{"compound": "LiBiTe2", "space_group": "R-3m, No. 166", "method": "PET-OMAD-S (machine-learned potential)", "remark": "without LO-TO splitting", "top zone-centre optical mode [cm-1]": 212}
{"compound": "Pb2ZrTiO6", "space_group": "Cm", "method": "DFT (r2SCAN)", "remark": "without LO-TO splitting", "top zone-centre optical mode [cm-1]": 718}
{"compound": "RbLiWO4", "space_group": "I-4, No. 82", "system": "-1.2% [001] uniaxial strain", "method": "hybrid DFT (HSE06)", "remark": "without LO-TO splitting", "top zone-centre optical mode [cm-1]": 986}
{"compound": "Mg2AuAs", "space_group": "Fm-3m, No. 225", "method": "MACE-MPA-0 (machine-learned potential)", "remark": "without LO-TO splitting", "top zone-centre optical mode [cm-1]": 203}